a vacancy of O at the 180° domain wall on (010) in polar orthorhombic (Pca21) HfO2 (with the tetragonal pattern reversed and the polar layers in register, which is locally Pbca, charge +2, defect at (0.25, 0.75, 0.25) of the non-polar parent's cell, 3-fold O site, one defect per 53 Å² of wall) was studied in r²SCAN+rVV10 (remark: not checked against measurements; uncorrected for its images' field, which can attract the wall), where its trapping energy of the defect at the domain wall, positive if attractive equals -0.002 eV and its unsigned energy difference of the defect between the two domains equals 0.000 eV.

180° domain wall on (010) in ferroelectric orthorhombic Pca2_1 HfO2 with Y substituted for Hf at the wall (with the tetragonal pattern kept and the polar layers in register, charge -1, defect at (0, 0, 0) of the non-polar parent's cell, one defect per 53 Å² of wall) was studied in r²SCAN on r²SCAN+rVV10 geometries (remark: not checked against measurements; uncorrected for its images' field, which can attract the wall), where its trapping energy of the defect at the domain wall, positive if attractive equals 0.023 eV and its unsigned energy difference of the defect between the two domains equals 0.001 eV.

Within r²SCAN+rVV10, La_Al at the 180° (11-20) domain wall in wurtzite AlN (the armchair inversion boundary, charge 0, one defect per 107 Å² of wall) (remark: not checked against measurements; a deeper place may be missing) is found to have a trapping energy of the defect at the domain wall, positive if attractive of 0.052 eV.

O_N at the 180° (21-30) domain wall in wurtzite GaN (an IDB* with a kink every 2½ cells, whose step moves those kinks, charge +1, one defect per 87 Å² of wall) was studied in PBEsol on r²SCAN+rVV10 geometries (remark: not checked against measurements; uncorrected for its images' field, which can attract the wall), where its trapping energy of the defect at the domain wall, positive if attractive equals 0.190 eV and its unsigned energy difference of the defect between the two domains equals 0.000 eV.

Within r²SCAN on r²SCAN+rVV10 geometries, 180° domain wall on (100) in ferroelectric orthorhombic Pca2_1 Hf0.5Zr0.5O2 with La substituted for Hf at the wall (with the tetragonal pattern kept and the polar layers in register, cations ordered in planes that alternate along c, charge -1, defect at (0, 0, 0) of the non-polar parent's cell, one defect per 51 Å² of wall) (remark: not checked against measurements; the fixed cell favours places midway through a step; uncorrected for its images' field, which can attract the wall) is found to have a trapping energy of the defect at the domain wall, positive if attractive of 0.068 eV.

Within r²SCAN+rVV10, 180° domain wall on (100) in ferroelectric orthorhombic Pca2_1 Hf0.5Zr0.5O2 with N substituted for O at the wall (with the tetragonal pattern reversed and the polar layers in register, cations ordered in planes that alternate along c, charge -1, defect at (0.25, 0.75, 0.25) of the non-polar parent's cell, 3-fold O site, one defect per 51 Å² of wall) (remark: not checked against measurements; the wall doesn't stay at some places; uncorrected for its images' field, which can attract the wall) is found to have a trapping energy of the defect at the domain wall, positive if attractive of 0.041 eV.

Within LDA on r²SCAN+rVV10 geometries, Al on the Hf sublattice paired with a missing O atom at the 180° ferroelectric domain wall on (010) in polar orthorhombic (Pca2₁) HfO2 (with the tetragonal pattern kept and the polar layers in register, charge +1, defect at (0, 0, 0) and (-0.25, -0.25, -0.25) of the non-polar parent's cell, 3-fold O site, one defect per 53 Å² of wall) (remark: not checked against measurements; the defect partly reverses its neighbours; the wall slides freely from some places; uncorrected for its images' field, which can attract the wall) is found to have a trapping energy of the defect at the domain wall, positive if attractive of 1.001 eV.

Within PBEsol on r²SCAN+rVV10 geometries, Gd in place of Hf at the 180° domain wall on (100) in polar orthorhombic (Pca21) HfO2 (with the tetragonal pattern reversed and the polar layers in register, charge -1, defect at (0, 0, 0) of the non-polar parent's cell, one defect per 51 Å² of wall) (remark: not checked against measurements; uncorrected for its images' field, which can attract the wall) is found to have a trapping energy of the defect at the domain wall, positive if attractive of 0.191 eV and an unsigned energy difference of the defect between the two domains of 0.003 eV.

La on the Hf sublattice paired with a missing O atom at the 180° ferroelectric domain wall on (100) in polar orthorhombic (Pca2₁) HfO2 (with the tetragonal pattern reversed and the polar layers in register, charge +1, defect at (0, 0, 0) and (0.25, -0.25, 0.25) of the non-polar parent's cell, 3-fold O site, one defect per 51 Å² of wall) was studied in r²SCAN+rVV10 (remark: not checked against measurements; the defect's form is only metastable; the wall slides freely from some places; uncorrected for its images' field, which can attract the wall), where its trapping energy of the defect at the domain wall, positive if attractive equals 1.427 eV.

Mg in place of Al at the 180° domain wall on (10-10) in wurtzite AlN (the zigzag inversion boundary IDB*, at +2% biaxial strain across the polar axis, charge -1, one defect per 93 Å² of wall) was studied in r²SCAN+rVV10 (remark: not checked against measurements; uncorrected for its images' field, which can attract the wall), where its trapping energy of the defect at the domain wall, positive if attractive equals 0.113 eV and its unsigned energy difference of the defect between the two domains equals 0.000 eV.

Within r²SCAN on r²SCAN+rVV10 geometries, Sc in place of Ga at the 180° domain wall on (21-30) in wurtzite GaN (an IDB* with a kink every 2½ cells, whose step moves those kinks, charge 0, one defect per 87 Å² of wall) (remark: not checked against measurements) is found to have a trapping energy of the defect at the domain wall, positive if attractive of 0.118 eV and an unsigned energy difference of the defect between the two domains of 0.000 eV.

Within HSE06 on r²SCAN+rVV10 geometries, Nb_Ti substitutional defect at the 180° DW on (100) in tetragonal BaTiO3 (with a and b clamped to SrTiO3, charge +1, defect at (0.5, 0.5, 0.5) of the non-polar parent's cell, one defect per 65 Å² of wall) (remark: not checked against measurements; uncorrected for its images' field, which can attract the wall) is found to have a trapping energy of the defect at the domain wall, positive if attractive of 0.001 eV and an unsigned energy difference of the defect between the two domains of 0.001 eV.

Y in place of Al at the 180° domain wall on (10-10) in wurtzite AlN (the zigzag inversion boundary IDB*, at +2% biaxial strain across the polar axis, charge 0, one defect per 93 Å² of wall) was studied in PBEsol on r²SCAN+rVV10 geometries (remark: not checked against measurements), where its trapping energy of the defect at the domain wall, positive if attractive equals 0.157 eV and its unsigned energy difference of the defect between the two domains equals 0.000 eV.

Within r²SCAN on r²SCAN+rVV10 geometries, a vacancy of Pb paired with a vacancy of O at the 180° domain wall on (100) in tetragonal PbTiO3 (with a and b clamped to SrTiO3, charge 0, defect at (0, 0, 0) and (-0.5, 0, -0.5) of the non-polar parent's cell, one defect per 65 Å² of wall) (remark: not checked against measurements) is found to have a trapping energy of the defect at the domain wall, positive if attractive of 0.272 eV and an unsigned energy difference of the defect between the two domains of 0.436 eV.

Al in place of Ti at the 180° domain wall on (100) in tetragonal BaTiO3 (with a and b clamped to SrTiO3, charge -1, defect at (0.5, 0.5, 0.5) of the non-polar parent's cell, one defect per 65 Å² of wall) was studied in HSE06 on r²SCAN+rVV10 geometries (remark: not checked against measurements; uncorrected for its images' field, which can attract the wall), where its trapping energy of the defect at the domain wall, positive if attractive equals 0.008 eV and its unsigned energy difference of the defect between the two domains equals 0.001 eV.

Within LDA on r²SCAN+rVV10 geometries, the Mn_Ti–V_O pair at a (100)-oriented 180° domain wall of tetragonal PbTiO3 (with a and b clamped to SrTiO3, charge 0, defect at (0.5, 0.5, 0.5) and (0.5, 0, 0.5) of the non-polar parent's cell, one defect per 65 Å² of wall) (remark: not checked against measurements) is found to have a trapping energy of the defect at the domain wall, positive if attractive of 0.480 eV and an unsigned energy difference of the defect between the two domains of 0.002 eV.

a vacant Al site at the (11-20)-oriented 180° domain wall in w-AlN (the armchair inversion boundary, charge -3, one defect per 107 Å² of wall) was studied in HSE06 on r²SCAN+rVV10 geometries (remark: not checked against measurements; uncorrected for its images' field, which can attract the wall), where its trapping energy of the defect at the domain wall, positive if attractive equals 0.406 eV and its unsigned energy difference of the defect between the two domains equals 0.000 eV.

Al on the Hf sublattice paired with a missing O atom at the 180° ferroelectric domain wall on (100) in polar orthorhombic (Pca2₁) Hf0.5Zr0.5O2 (with the tetragonal pattern reversed and the polar layers in register, cations ordered in planes that alternate along c, charge +1, defect at (0, 0, 0) and (0.25, -0.25, -0.25) of the non-polar parent's cell, 3-fold O site, one defect per 51 Å² of wall) was studied in r²SCAN+rVV10 (remark: not checked against measurements; the defect partly reverses its neighbours; the defect changes its form as the wall passes; a layer can be half reversed, so the wall's places are only nominal; the wall slides freely from some places; the wall is held partway through a step, so it depends on the defects' spacing; uncorrected for its images' field, which can attract the wall), where its trapping energy of the defect at the domain wall, positive if attractive equals 1.174 eV.

N in place of O at the 180° domain wall on (010) in polar orthorhombic (Pca21) HfO2 (with the tetragonal pattern reversed and the polar layers in register, which is locally Pbca, at +1% biaxial strain across the polar axis, charge -1, defect at (0.25, 0.75, 0.25) of the non-polar parent's cell, 3-fold O site, one defect per 53 Å² of wall) was studied in r²SCAN on r²SCAN+rVV10 geometries (remark: not checked against measurements; uncorrected for its images' field, which can attract the wall), where its trapping energy of the defect at the domain wall, positive if attractive equals 0.071 eV and its unsigned energy difference of the defect between the two domains equals 0.000 eV.

Within HSE06 on r²SCAN+rVV10 geometries, Sc in place of Al at the 180° domain wall on (10-10) in wurtzite AlN (the zigzag inversion boundary IDB*, at +4% biaxial strain across the polar axis, charge 0, one defect per 94 Å² of wall) (remark: not checked against measurements) is found to have a trapping energy of the defect at the domain wall, positive if attractive of 0.164 eV and an unsigned energy difference of the defect between the two domains of 0.000 eV.

Within r²SCAN+rVV10, Y on the Hf sublattice paired with a missing O atom at the 180° ferroelectric domain wall on (100) in polar orthorhombic (Pca2₁) Hf0.5Zr0.5O2 (with the tetragonal pattern kept and the polar layers in register, cations ordered in planes that alternate along c, charge +1, defect at (0, 0, 0) and (0.25, -0.25, -0.25) of the non-polar parent's cell, 3-fold O site, one defect per 51 Å² of wall) (remark: not checked against measurements; the wall slides freely from some places; the fixed cell favours places midway through a step; the wall is held partway through a step, so it depends on the defects' spacing; uncorrected for its images' field, which can attract the wall) is found to have a trapping energy of the defect at the domain wall, positive if attractive of 0.648 eV.

Within r²SCAN on r²SCAN+rVV10 geometries, Gd_Al at the 180° (11-20) domain wall in wurtzite AlN (the armchair inversion boundary, charge 0, one defect per 107 Å² of wall) (remark: not checked against measurements) is found to have a trapping energy of the defect at the domain wall, positive if attractive of 0.037 eV and an unsigned energy difference of the defect between the two domains of 0.000 eV.

a missing O atom at the (010) 180° domain wall of ferroelectric orthorhombic ZrO2 (space group Pca2₁) (with the tetragonal pattern reversed and the polar layers in register, which is locally Pbca, charge +2, defect at (0.25, 0.25, 0.25) of the non-polar parent's cell, 4-fold O site, one defect per 54 Å² of wall) was studied in r²SCAN+rVV10 (remark: not checked against measurements; uncorrected for its images' field, which can attract the wall), where its trapping energy of the defect at the domain wall, positive if attractive equals -0.002 eV and its unsigned energy difference of the defect between the two domains equals 0.000 eV.

Within r²SCAN+rVV10, 180° domain wall on (010) in ferroelectric orthorhombic Pca2_1 HfO2 with Zr substituted for Hf at the wall (with the tetragonal pattern kept and the polar layers in register, charge 0, defect at (0, 0, 0) of the non-polar parent's cell, one defect per 53 Å² of wall) (remark: not checked against measurements) is found to have a trapping energy of the defect at the domain wall, positive if attractive of 0.029 eV and an unsigned energy difference of the defect between the two domains of 0.001 eV.

Within HSE06 on r²SCAN+rVV10 geometries, Mo replacing a host Nb atom at the 180° domain wall lying in the (11-20) plane of ferroelectric LiNbO3 (R3c) (the Y wall, charge +1, defect at (0, 0, 0) of the non-polar parent's rhombohedral cell, one defect per 82 Å² of wall) (remark: not checked against measurements; uncorrected for its images' field, which can attract the wall) is found to have a trapping energy of the defect at the domain wall, positive if attractive of -0.019 eV and an unsigned energy difference of the defect between the two domains of 0.002 eV.

Sc on the Hf sublattice paired with a missing O atom at the 180° ferroelectric domain wall on (010) in polar orthorhombic (Pca2₁) Hf0.5Zr0.5O2 (with the tetragonal pattern reversed and the polar layers in register, which is locally Pbca, cations ordered in planes that alternate along c, charge +1, defect at (0, 0, 0) and (0.25, -0.25, 0.25) of the non-polar parent's cell, 3-fold O site, one defect per 53 Å² of wall) was studied in r²SCAN+rVV10 (remark: not checked against measurements; uncorrected for its images' field, which can attract the wall), where its trapping energy of the defect at the domain wall, positive if attractive equals 0.003 eV and its unsigned energy difference of the defect between the two domains equals 0.000 eV.

Within r²SCAN+rVV10, 180° domain wall on (010) in ferroelectric orthorhombic Pca2_1 HfO2 with W substituted for Hf at the wall (with the tetragonal pattern reversed and the polar layers in register, which is locally Pbca, charge +2, defect at (0, 0, 0) of the non-polar parent's cell, one defect per 53 Å² of wall) (remark: not checked against measurements; uncorrected for its images' field, which can attract the wall) is found to have a trapping energy of the defect at the domain wall, positive if attractive of -0.009 eV and an unsigned energy difference of the defect between the two domains of 0.000 eV.

Within r²SCAN+rVV10, an O–H⁺ bonded proton at the (010)-plane 180° domain wall in Pca2₁ orthorhombic HfO2 (with the tetragonal pattern kept and the polar layers in register, charge +1, defect at (0.25, 0.75, 0.25) of the non-polar parent's cell, 3-fold O site, one defect per 53 Å² of wall) (remark: not checked against measurements; the proton changes its anion as the wall passes; a lower form on the path isn't counted; uncorrected for its images' field, which can attract the wall) is found to have a trapping energy of the defect at the domain wall, positive if attractive of -0.009 eV.

Sc in place of Al paired with O in place of N at the 180° domain wall on (10-10) in wurtzite AlN (the zigzag inversion boundary IDB*, charge +1, defect at (0.333, 0.667, 0) and (0.333, 0.667, -0.5) of the non-polar parent's cell, one defect per 93 Å² of wall) was studied in LDA on r²SCAN+rVV10 geometries (remark: not checked against measurements; uncorrected for its images' field, which can attract the wall), where its trapping energy of the defect at the domain wall, positive if attractive equals 0.051 eV and its unsigned energy difference of the defect between the two domains equals 0.268 eV.

Si on the Hf sublattice paired with a missing O atom at the 180° ferroelectric domain wall on (010) in polar orthorhombic (Pca2₁) HfO2 (with the tetragonal pattern reversed and the polar layers in register, which is locally Pbca, charge 0, defect at (0, 0, 0) and (0.25, -0.25, -0.25) of the non-polar parent's cell, 3-fold O site, one defect per 53 Å² of wall) was studied in HSE06 on r²SCAN+rVV10 geometries (remark: not checked against measurements; the defect partly reverses its neighbours), where its trapping energy of the defect at the domain wall, positive if attractive equals -0.023 eV and its unsigned energy difference of the defect between the two domains equals 0.009 eV.

180° domain wall on (010) in ferroelectric orthorhombic Pca2_1 Hf0.5Zr0.5O2 with Nd substituted for Hf at the wall (with the tetragonal pattern reversed and the polar layers in register, which is locally Pbca, cations ordered in planes that alternate along c, charge -1, defect at (0, 0, 0) of the non-polar parent's cell, one defect per 53 Å² of wall) was studied in r²SCAN+rVV10 (remark: not checked against measurements; uncorrected for its images' field, which can attract the wall), where its trapping energy of the defect at the domain wall, positive if attractive equals 0.065 eV and its unsigned energy difference of the defect between the two domains equals 0.000 eV.

a proton bound to O at the 180° domain wall on (11-20) in R3c LiNbO3 (the Y wall, charge +1, defect at (0.875, 0.25, 0.625) of the non-polar parent's rhombohedral cell, one defect per 82 Å² of wall) was studied in LDA on r²SCAN+rVV10 geometries (remark: not checked against measurements; uncorrected for its images' field, which can attract the wall), where its trapping energy of the defect at the domain wall, positive if attractive equals 0.060 eV and its unsigned energy difference of the defect between the two domains equals 0.003 eV.